Simulation summary

Ni2 Se3 (R-3c, no. 167) was studied in vdW-DF3-opt1, where its D(E) averaged from about 0.4 eV below to about 0.4 eV above EF equals 0.602 states/eV per atom.
Within MACE-MPA-0 (machine-learned potential), substitutional Li on the Zn site (site 2 of 2) in ordered Hg0.5Zn0.5Te (P2, no. 3) (1 in every 6 substituted) is found to have a ΔE_sub of -0.7 eV.
Ba3 O9 Sr1 Ta2 (P-3m1, no. 164) was studied in DFT (PBEsol) (remark: doubtful: the result may have an error that comes from the set-up or the analysis), where its reciprocal of the direction-averaged inverse hole effective mass equals 1.597 m_e.
The (010) surface of Ni1 S4 Zr2 (Cm, no. 8) (3.6 Å slab) was studied in DFT-LDA (remark: doubtful: it includes the strain energy of another functional's geometry), where its surface energy σ equals 1.0 J/m².
Sc3 Y5 (P4mm, no. 99) was studied in r²SCAN+rVV10+SOC, where its D(E) averaged from about 0.4 eV below to about 0.4 eV above EF equals 1.718 states/eV per atom.
Within DFT (PBEsol), a neutral Pd-on-Pt antisite (7-fold site) in SrCa2Pt8Pd (C2/m) (36-atom cell) is found to have a D(E) averaged from about 0.4 eV below to about 0.4 eV above EF of 0.607 states/eV per atom.
Within rev-vdW-DF2, the (110) surface of Mn1 N2 Ni1 (I-42d, no. 122) (9.0 Å slab) is found to have a calculated energy band gap of 0.0 eV.
Substitutional Cd on the Zr site in rock-salt ZrC (Fm-3m, no. 225) (1 in every 16 substituted) was studied in BEEF-vdW, where its D(E) averaged from about 0.4 eV below to about 0.4 eV above EF equals 0.249 states/eV per atom.
Within DFT (r2SCAN), a neutral Si-on-Ge antisite (site 3 of 4) in Ge5Si3 (Amm2) (48-atom cell, Ge-rich) is found to have a ΔEf of 0.0 eV.
Within DFT (PBEsol), the (110) surface of Ag5 Cu4 (I4/mmm, no. 139) (8.0 Å slab) is found to have an E_vac − EF of 4.5 eV.
Within hybrid DFT (HSE06), the (100) surface of Cs2 O4 U1 (I4/mmm, no. 139) (10.9 Å slab) is found to have a calculated energy band gap of 2.9 eV.
Within DFT (PBEsol), the (001) surface of As1 Li1 (P2_1/c, no. 14) (9.4 Å slab) is found to have a surface energy σ of 0.3 J/m².
Within HLE16, the (10-10) surface of Cl6 Pu1 Rb2 (P-3m1, no. 164) (12.5 Å slab) is found to have a largest on-site spin moment of 5.024 Bohr magnetons.
Within DFT-LDA, a neutral As monovacancy in a sheet of As2 Te3 (35-atom supercell) is found to have an E_vac − EF of 5.2 eV.
Within hybrid DFT (HSE06), a neutral Na interstitial in B3 N6 Na1 Sr4 (Im-3m, no. 229) (28-atom cell, chemical potentials of the pure elements) (remark: doubtful: it includes the strain energy of another functional's geometry) is found to have a ΔEf of 4.1 eV.
A neutral P-on-Ni antisite in SrCoNiP2 (I-4m2) (25-atom cell) was studied in PBEsol+DMFT, where its max. long-lived d moment (PM state) equals 0.266 Bohr magnetons and its largest unscreened (instantaneous) d-shell local moment equals 1.397 Bohr magnetons.
Within r²SCAN+rVV10, the (001) surface of Co1 Ga2 (Cmcm, no. 63) (12.1 Å slab) is found to have an E_vac − EF of 4.3 eV.
Within BEEF-vdW, a neutral Hf vacancy (next to 6 C) in Hf3AlCN (P-3m1) (48-atom cell) is found to have a D(E) averaged from about 0.4 eV below to about 0.4 eV above EF of 0.374 states/eV per atom.
Ni1 O4 V1 (C2/m, no. 12) was studied in DFT (r2SCAN), where its unit-cell parameter a equals 11.51 Å, its b-axis length equals 3.675 Å, its c-axis length equals 6.484 Å, its theoretical density equals 4.400 g/cm^3, its mean nearest-neighbour distance equals 1.759 Å and its conventional unit cell angle β equals 107.2 deg.
Within hybrid DFT (HSE06), C4 Si3 Ti1 (Cm, no. 8) is found to have an E_f of -0.2 eV atom⁻¹.
Within rev-vdW-DF2, a sheet of InSnTe (R-3m) (1 layer) is found to have an E_f of -0.1 eV atom⁻¹.
The (11-20) surface of Ac1 Cu1 F6 (R-3m, no. 166) (7.1 Å slab) was studied in DFT (r2SCAN), where its largest on-site spin moment equals 1.147 Bohr magnetons.
Within hybrid DFT (HSE06), a neutral Te monovacancy (next to 2 Cd and 2 Hg) in Cd2 Hg1 Mg1 Te4 (Amm2, no. 38) (32-atom supercell) is found to have a calculated max. energy gap near EF of 1.800 eV and a calculated occupied-unoccupied gap of 1.800 eV.
Within DFT (PBEsol), the (11-20) surface of C2 In2 V1 Zr3 (P3m1, no. 156) (4.9 Å slab) is found to have a surface energy σ of 2.1 J/m².